DFT results

La2Pd2SbP (space group P-6m2), 121Sb Mössbauer spectrum; r2SCAN; Sb isomer shift δ (vs. InSb) 2.17 mm/s; Sb quadrupole coupling constant 2.07 mm/s; V_zz(Sb) -4.71 ×10²¹ V/m²; Sb quadrupolar asymmetry parameter η_Q 0.00
CuFeCrO4 (space group P4122); r2SCAN+U; per-atom electron population of the occupied O(2p) states 5.1; occupied O 2p band centre relative to the VBM -3.71 eV
Zr6GeTe2 (space group P-62m); r2SCAN; imaginary part of the dielectric constant due to interband transitions at 0.5 eV 66; imaginary part of the dielectric constant due to interband transitions at 0.75 eV 41; imaginary part of the dielectric constant due to interband transitions at 1 eV 25; imaginary part of the dielectric constant due to interband transitions at 1.25 eV 31; imaginary part of the dielectric constant due to interband transitions at 1.5 eV 36; imaginary part of the dielectric constant due to interband transitions at 2 eV 29
Y3CTe2 (space group Immm); r2SCAN+rVV10; cell volume per atom 24.6 A^3/atom
CaPd3Sb2 (space group C2/m); r2SCAN; density of electronic states at ε_F 0.41 per eV per atom
Pt3Sb2S2 (space group I213); r2SCAN; closest Pt–S contact distance 2.34 Å; closest Pt–Sb contact distance 2.69 Å
MgHgSi2P4 (space group I-4); r2SCAN; CBM effective mass 0.35 m_0
Na2ZnV2O7 (space group P-421m); r2SCAN; DOS effective mass m_d* of the conduction band 22 m_0; effective density of states for electrons at room temperature 2.5e+21 per cm³; energy difference between the first and second conduction bands 0.00 eV; hole effective mass m_p* 4.9 m_0; valence band DOS mass 5.1 m_0; N_V (300 K) 2.9e+20 per cm³
Sn2P2S6 (space group R-3); r2SCAN+rVV10; closest P–S contact distance 2.03 Å; closest Sn–S contact distance 2.90 Å
HI (space group C2/c); r2SCAN+rVV10 shifted to the HSE06 gap; lowest photon energy with direct absorption coefficient α_dir ≥ 1 μm⁻¹ 5.10 eV; calculated absorption onset energy minus bandgap 0.87 eV; lowest photon energy with direct absorption coefficient α_dir ≥ 10 μm⁻¹ 5.30 eV; direct optical absorption coefficient α at λ = 589 nm 0.00 per μm; ideal solar cell efficiency for a 0.5 μm thick absorber with direct absorption only 0.0 %
SrPd5As2 (space group Immm); r2SCAN; formation energy -0.62 eV atom⁻¹
La4CoPdI2 (space group P2/m); r2SCAN+rVV10; absorption cross section per unit volume of a small sphere in water from 400 to 700 nm 17 μm²/μm³; absorption cross section per unit volume of a small sphere in water from 700 to 1350 nm 9.2 μm²/μm³